DFT results

HSE06 run on LiScO2 (I41/amd) finished: calculated least direct gap = 5.75 eV
r²SCAN run on tetragonal Li-Y-Ga compound LiY3Ga2 (P4/mmm, #123) finished: formation energy = -0.42 eV per atom
r²SCAN run on zinc oxide (ZnO) finished: density = 5.70 g/cm³, cohesive energy = 3.77 eV/atom [experiment: density 5.7 g/cm³ (hexagonal, 293 K), cohesive energy 3.78 eV per atom (heats of formation)]
r²SCAN run on Li2Cu4S3 (C2/m), (001) surface finished: surface energy = 0.37 J/m²
r²SCAN+rVV10 run on rhombohedral scandium iridium oxide (Sc6IrO12) (R-3, #148) finished: formation energy = -3.26 eV per atom
GGA-PBEsol run on orthorhombic vanadium chromium carbide (VCr2C2) (Cmcm, #63) finished: shear modulus = 119 GPa, Young's modulus = 318 GPa
r²SCAN+rVV10 run on Ba6Fe8S15 (I4/m) finished: elongation of the equilibrium shape = 1.165, flatness of the equilibrium shape = 1, share of the equilibrium shape on its main form of face = 26 %, mean surface energy of the equilibrium shape = 0.68 J/m², formation energy of a 5 nm particle = -1.275 eV per atom, sphericity of the equilibrium shape = 0.96
r²SCAN+rVV10 run on chalcopyrite AgInSe2 (I-42d) finished: shear modulus = 12.2 GPa, Young's modulus = 34.1 GPa
r²SCAN run on tetragonal scandium vanadium iridium boride (Sc2VIr5B2) (P4/mbm, #127), (311) face finished: surface energy = 2.21 J/m²
r²SCAN run on Hf2Rh3Cd (P4/mmm), (110) surface, slab: large finished: adsorption energy of H2O by r2SCAN = -1.01 eV, adsorption energy of NH3 by r2SCAN = -1.28 eV, adsorption energy of H2O less that of NH3 by r2SCAN = 0.27 eV
r²SCAN run on monoclinic tantalum niobium carbide (Ta4Nb2C5) (C2/m, #12), neutral C vacancy (V_C) finished: energy of a vacancy of the most electronegative element = 1.02 eV, change of the net moment by a vacancy = 0.00 μB
r²SCAN run on NiPdSi2 (P21/m), interstitial Mg (remark: with one Si atom pushed out of its site) finished: voltage for one added Mg atom = -0.79 V, volume that one added Mg atom takes up = 21.4 Å³
r²SCAN+rVV10 run on tetragonal lithium mercury gallium sulfide (LiHg2GaS4) (I-42m, #121) finished: shear modulus = 17 GPa, Young's modulus = 46 GPa
HSE06 run on triclinic Ga2BaSiS6 (P1, #1) finished: volume = 23.5 Å³ per atom
r²SCAN run on PtSi7O16 (C2) (remark: the magnetic order is undecided) finished: largest atomic moment = 0.70 μB, magnetisation = 0.06 T, lead of parallel spins over the best other order = 0.0 meV per magnetic atom
r²SCAN run on D019 GaFe3 finished: energy of the cheapest swap of two unlike atoms = 1.12 eV
r²SCAN run on orthorhombic Ce-Ni compound CeNi (010) surface (Cmcm, #63) finished: adsorption energy of whole H2O in r2SCAN = -0.76 eV
r²SCAN+U run on monoclinic barium strontium oxide (BaSr4O5) (C2/m, #12) finished: calculated band gap = 3.41 eV
PBEsol, at the ground state's structure run on Sr3(BO3)P (P63/mmc) finished: estimated depth of Ce³⁺'s 5d level below the conduction band = 0.44 eV
r²SCAN run on tetragonal hafnium zirconium niobium silicide (Hf4ZrNbSi4) (P4/m, #83) finished: volume = 17.7 Å³ per atom
r²SCAN run on rhombohedral MnGe2Se4 (R-3m, #166) finished: net magnetic moment = 0.00 μB per atom
r²SCAN run on Cu4CdZnSn2S8 (P-42m), (110) surface (remark: may be polar) finished: surface energy = 0.50 J/m²
r²SCAN+rVV10 run on cubic ZrSrO3 (Pm-3m, #221) finished: shear modulus = 99 GPa, Young's modulus = 249 GPa [experiment: ZrSrO3 (perovskite, Pnma): Young's modulus 169.5 GPa (ceramic, pressureless sintered, nanoindentation)]
r²SCAN run on Ti8N5 (P-4m2), dilute La solute finished: heat of solution of La = 2.99 eV, heat of solution of La at saturation = 2.99 eV, change of volume by one atom of La = 13.2 Å³
r²SCAN+rVV10 run on tetragonal GaAg2BS4 (I-4, #82), neutral Ag vacancy (V_Ag), Ag-rich conditions finished: formation energy = 0.75 eV
r²SCAN+rVV10 run on anti-K2NiF4-type Ca4P2O finished: net magnetic moment = 0.00 μB per atom
HSEsol run on monoclinic MoBi8Y7Ca8Se32 (C2/m, #12) finished: formation energy = -1.44 eV per atom
r²SCAN+rVV10 run on tetragonal Th-Zr-Bi compound ThZrBi (I4/mmm, #139) finished: net magnetic moment = 0.00 μB per atom
r²SCAN run on Ba3YB9O18 (P63/m) finished: shear modulus = 31 GPa, Young's modulus = 78 GPa
HSE06, of the electrons alone, at long wavelengths run on Y2SiO5 (C2/c) finished: birefringence = 0.032, refractive index = 1.739 [experiment: Y2SiO5 (monoclinic C, C2/c): refractive index 1.8 (single crystal)]
r²SCAN, with faces that a learned potential relaxed and DFT didn't run on wolframite-type TaInO4 finished: formation energy of a 5 nm particle, from slabs that a learned potential relaxed and DFT didn't = -2.498 eV per atom
r²SCAN run on cubic zirconium zinc nitride (Zr4Zn2N) (Fd-3m, #227) finished: calculated band gap = 0.00 eV